First-principles data

- junction between AlAs₀.₀₆₂₅Sb₀.₉₃₇₅ and In₀.₇₅Al₀.₂₅As, (001) orientation, at the in-plane lattice constant of GaSb: HSE06 + SOC conduction band offset ΔEc (positive if lower in the first layer) -1.09 eV, valence band offset ΔEv (positive if lower in the second layer) 0.221 eV, calculated band gap of the first layer 1.50 eV, calculated band gap of the second layer 0.631 eV
- junction between gallium arsenide and In₀.₅Al₀.₅As₀.₆₂₅P₀.₃₇₅, (110) orientation, at the in-plane lattice constant of In₀.₅Al₀.₅As₀.₃₁₂₅P₀.₆₈₇₅: HSE06 + SOC conduction band offset ΔEc (positive if lower in the first layer) 0.448 eV, valence band offset ΔEv (positive if lower in the second layer) 0.398 eV, calculated band gap of the first layer 1.03 eV, calculated band gap of the second layer 1.87 eV
- junction between In₀.₀₆₂₅Ga₀.₉₃₇₅Sb and InAs₀.₇₅Sb₀.₂₅, (001) orientation, at the in-plane lattice constant of In₀.₀₆₂₅Ga₀.₉₃₇₅Sb: HSE06 + SOC conduction band offset ΔEc (positive if lower in the first layer) -0.740 eV, valence band offset ΔEv (positive if lower in the second layer) 0.321 eV, calculated band gap of the first layer 0.478 eV, calculated band gap of the second layer 0.0585 eV
- junction between lanthanum gallate and La₀.₅Y₀.₅Al₀.₂₅Sc₀.₇₅O₃, (001) orientation, at the in-plane lattice constant of SrTiO₃: a dielectric-dependent hybrid + SOC (remark: this method failed a lab check: barrier for electrons) conduction band offset ΔEc (positive if lower in the first layer) 0.768 eV
- Ca0.5Pb0.5Zr0.5Hf0.5O3/SrHfO3 on Ca0.5Pb0.5Zr0.5Hf0.5O3(001): a dielectric-dependent hybrid + SOC (remark: this method failed a lab check: barrier for electrons) conduction band offset ΔEc (positive if lower in the first layer) 0.462 eV
- In0.3125Al0.6875N/GaN on Al0.125Ga0.875N(10−10): HSE06 + SOC conduction band offset ΔEc (positive if lower in the first layer) 0.205 eV, calculated band gap of the second layer 3.27 eV
- junction between In₀.₁₈₇₅Al₀.₈₁₂₅As₀.₃₁₂₅P₀.₆₈₇₅ and germanium, (110) orientation, at the in-plane lattice constant of Ge: HSE06 + SOC (remark: this method failed a lab check: barrier for electrons) conduction band offset ΔEc (positive if lower in the first layer) 0.0142 eV
- junction between barium zirconate and barium stannate, (001) orientation, at the in-plane lattice constant of BaZr₀.₅Sn₀.₅O₃: a dielectric-dependent hybrid + SOC (remark: this method failed a lab check: barrier for electrons) conduction band offset ΔEc (positive if lower in the first layer) -2.47 eV
- Si/Si0.0625Ge0.9375 on Si0.6875Ge0.3125(001): HSE06 + SOC conduction band offset ΔEc (positive if lower in the first layer) 0.555 eV, valence band offset ΔEv (positive if lower in the second layer) -0.822 eV, calculated band gap of the first layer 0.918 eV, calculated band gap of the second layer 0.651 eV
- In0.5Ga0.5P/In0.5Al0.5As0.5625P0.4375 on GaAs(001): HSE06 + SOC conduction band offset ΔEc (positive if lower in the first layer) 0.0948 eV, valence band offset ΔEv (positive if lower in the second layer) -0.124 eV, calculated band gap of the first layer 1.94 eV, calculated band gap of the second layer 1.91 eV
- junction between β-Al₀.₂₅In₀.₂₅Ga₁.₅O₃ and β-Al₀.₂₅Ga₁.₇₅O₃, (2̄01) orientation, at the in-plane lattice constant of β-Al₀.₇₅In₀.₂₅GaO₃: a dielectric-dependent hybrid + SOC conduction band offset ΔEc (positive if lower in the first layer) 0.0863 eV, calculated band gap of the first layer 5.05 eV, calculated band gap of the second layer 5.23 eV
- junction between In₀.₁₈₇₅Ga₀.₈₁₂₅As₀.₁₈₇₅P₀.₈₁₂₅ and GaAs₀.₈₁₂₅P₀.₁₈₇₅, (001) orientation, at the in-plane lattice constant of GaAs: HSE06 + SOC conduction band offset ΔEc (positive if lower in the first layer) -0.175 eV, valence band offset ΔEv (positive if lower in the second layer) -0.232 eV, calculated band gap of the first layer 1.87 eV, calculated band gap of the second layer 1.46 eV
- BaZr0.75Ti0.25O3/KTaO3 on PbSnO3(001): a dielectric-dependent hybrid + SOC (remark: this method failed a lab check: barrier for electrons) conduction band offset ΔEc (positive if lower in the first layer) -0.358 eV
- junction between GaAs₀.₄₃₇₅Sb₀.₅₆₂₅ and Al₀.₃₇₅Ga₀.₆₂₅As₀.₆₂₅Sb₀.₃₇₅, (001) orientation, at the in-plane lattice constant of InP: HSE06 + SOC conduction band offset ΔEc (positive if lower in the first layer) 0.241 eV, valence band offset ΔEv (positive if lower in the second layer) 0.288 eV, calculated band gap of the first layer 0.693 eV, calculated band gap of the second layer 1.22 eV
- junction between Hg₀.₅Mg₀.₅Te and CdS₀.₁₈₇₅Te₀.₈₁₂₅, (001) orientation, at the in-plane lattice constant of CdS₀.₁₈₇₅Te₀.₈₁₂₅: HSE06 + SOC conduction band offset ΔEc (positive if lower in the first layer) -0.0520 eV, valence band offset ΔEv (positive if lower in the second layer) 0.0612 eV, calculated band gap of the first layer 1.18 eV, calculated band gap of the second layer 1.19 eV
- junction between gallium arsenide and Al₀.₅Ga₀.₅As₀.₄₃₇₅P₀.₅₆₂₅, (001) orientation, at the in-plane lattice constant of GaAs: HSE06 + SOC conduction band offset ΔEc (positive if lower in the first layer) 0.0869 eV, valence band offset ΔEv (positive if lower in the second layer) 0.458 eV, calculated band gap of the first layer 1.30 eV, calculated band gap of the second layer 1.85 eV
- GaAs0.1875P0.8125/GaAs on GaAs(001): HSE06 + SOC conduction band offset ΔEc (positive if lower in the first layer) -0.114 eV, valence band offset ΔEv (positive if lower in the second layer) -0.215 eV, calculated band gap of the first layer 1.63 eV, calculated band gap of the second layer 1.30 eV
- junction between Al₀.₅₆₂₅Ga₀.₄₃₇₅As₀.₉₃₇₅Sb₀.₀₆₂₅ and GaAs₀.₈₇₅Sb₀.₁₂₅, (001) orientation, at the in-plane lattice constant of InP: HSE06 + SOC conduction band offset ΔEc (positive if lower in the first layer) -0.535 eV, valence band offset ΔEv (positive if lower in the second layer) -0.342 eV, calculated band gap of the first layer 1.45 eV, calculated band gap of the second layer 0.569 eV
- junction between β-Al₀.₅In₀.₅GaO₃ and β-In₀.₅Ga₁.₅O₃, (010) orientation, at the in-plane lattice constant of β-In₀.₂₅Ga₁.₇₅O₃: a dielectric-dependent hybrid + SOC conduction band offset ΔEc (positive if lower in the first layer) -0.380 eV, calculated band gap of the first layer 4.69 eV, calculated band gap of the second layer 4.45 eV
- junction between gallium nitride and aluminum nitride, (101̄0) orientation, at the in-plane lattice constant of Al₀.₅Ga₀.₅N: HSE06 + SOC conduction band offset ΔEc (positive if lower in the first layer) 1.19 eV, calculated band gap of the first layer 3.38 eV, calculated band gap of the second layer 5.47 eV [measured: the interface of GaN with AlN: conduction band offset = 2 eV (AlN's edge is the higher, ECR MBE film, in situ XPS)]
- AlP0.625Sb0.375/GaAs on GaAs(001): HSE06 + SOC conduction band offset ΔEc (positive if lower in the first layer) 0.0447 eV, valence band offset ΔEv (positive if lower in the second layer) -0.0383 eV, calculated band gap of the first layer 1.30 eV, calculated band gap of the second layer 1.30 eV
- junction between Al₀.₂₅Ga₀.₇₅As₀.₆₈₇₅Sb₀.₃₁₂₅ and Al₀.₈₁₂₅Ga₀.₁₈₇₅As₀.₆₈₇₅Sb₀.₃₁₂₅, (001) orientation, at the in-plane lattice constant of AlAs₀.₆₈₇₅Sb₀.₃₁₂₅: HSE06 + SOC conduction band offset ΔEc (positive if lower in the first layer) 0.222 eV, valence band offset ΔEv (positive if lower in the second layer) 0.264 eV, calculated band gap of the first layer 1.11 eV, calculated band gap of the second layer 1.60 eV
- junction between germanium and Si₀.₇₁₈₇₅Ge₀.₁₈₇₅Sn₀.₀₉₃₇₅, (110) orientation, at the in-plane lattice constant of Ge: HSE06 + SOC conduction band offset ΔEc (positive if lower in the first layer) -0.244 eV, valence band offset ΔEv (positive if lower in the second layer) 0.352 eV, calculated band gap of the first layer 0.716 eV, calculated band gap of the second layer 0.824 eV
- In0.9375Ga0.0625As0.9375Sb0.0625/In0.625Al0.375As0.75Sb0.25 on InAs(001): HSE06 + SOC conduction band offset ΔEc (positive if lower in the first layer) 0.549 eV, valence band offset ΔEv (positive if lower in the second layer) -0.0385 eV, calculated band gap of the first layer 0.202 eV, calculated band gap of the second layer 0.713 eV